DFT results

crystal  symmetry  case  functional  result
La3BiO7  Cmcm  at 300 K  r2SCAN meta-GGA  frequency below which heat is carried (50%) 48 cm-1; frequency below which heat is carried (90%) 157 cm-1
tetragonal TlInSe2  I4/mcm  holes  HSE06+SOC  highest power factor over relaxation time (300 K) 3.6 ×10¹⁰ W/(m K² s); highest power factor over relaxation time (600 K) 9.1 ×10¹⁰ W/(m K² s); highest power factor over relaxation time (900 K) 15 ×10¹⁰ W/(m K² s)
rhombohedral CaBi₂Se₄  R-3m  -  r2SCAN+rVV10 and r2SCAN  strongest Raman line 54 cm-1; strongest Raman line percent of area 33; strongest Raman line efficiency 12000 ×10⁻⁹ per cm per sr; total Raman efficiency 37000 ×10⁻⁹ per cm per sr; mean electronic permittivity 10.39
orthorhombic terbium sesquisulfide  Pnma  at T = 300 K  r2SCAN meta-GGA  median free path (heat carriers) 27 nm; median speed (heat carriers) 2.4 km/s; median lifetime (heat carriers) 11 ps